LiAgHgSnS3Te (P1)
functional: DFT (LDA)
remark: doubtful: it includes the strain energy of another functional's geometry
formation energy: -0.49 eV per atom

CaYIr (F-43m, no. 216)
functional: vdW-DF-cx
remark: doubtful: it includes the strain energy of another functional's geometry
formation energy: -0.42 eV per atom

CdSe (P42/mnm)
functional: DFT (LDA)
remark: doubtful: it includes the strain energy of another functional's geometry
formation energy: -0.47 eV per atom
experiment: CdSe (α, P63mc): formation enthalpy -143.8 kJ/mol (298.15 K, second law evaluation, transpiration vapour pressure)

Hf2FePtSb2 (I-42d, no. 122)
functional: DFT (LDA)
formation energy: -0.76 eV per atom

In3Ga3Se4Te2 (Cm)
functional: rev-vdW-DF2
formation energy: -0.42 eV per atom

CsHS2O7 (P-1, no. 2)
functional: SevenNet-0+D3(BJ) (machine-learned potential)
formation energy: -1.55 eV per atom

Cu3ScAl2SiSe8 (P-4, no. 81)
functional: AM05
remark: doubtful: it includes the strain energy of another functional's geometry
formation energy: -0.63 eV per atom

Cu3NiO4 (Fmmm)
functional: rev-vdW-DF2
remark: doubtful: it includes the strain energy of another functional's geometry
formation energy: -0.80 eV per atom